- bixbyite In2O3 (space group Ia-3), Au on In's site, S6-symmetric In site, neutral: DFT-HSE06 on-site force constant of Au along the softest direction 13.4 eV/Å², intermediate principal value of the onsite force-constant tensor Φ_ii of the gold atom 33.6 eV/Å², on-site force constant of Au along the stiffest direction 36.5 eV/Å²